First-principles data

[ωB97M-V/SMD//B3LYP-D4 with no outer waters] [Fe(CH2N5)2(H2O)4] species in an aqueous medium, octahedral, quintet, ligand bound by 2 ring N; ligand, in any protonation state: 5-aminotetrazolate: lowest Wiberg bond order from Fe to the ligand's ring N = 0.22, highest Wiberg bond order from Fe to the ligand's ring N = 0.24, Wiberg bond order from Fe to water = 0.14